Simulation summary

Crystal & Case & Functional & Remark & mid-film electric displacement [μC cm⁻²] \\
\hline
SrVO$_{3}$(001)/BaTiO$_{3}$(001)/SrRuO$_{3}$(001) stack, listed top to bottom, with both electrodes SrO-terminated and tetragonal P4mm BaTiO$_{3}$, short-circuited & 17 cation planes thick, ending in TiO2, cubic perovskite SrRuO3 and cubic perovskite SrVO3 strained to fit the film, abrupt single-domain model, polarized away from the top interface & r2SCAN+rVV10 & not checked against measurements; sensitive to spin; a band edge is near the Fermi level in r2SCAN+rVV10, so carriers may spill into the film & 29.5 \\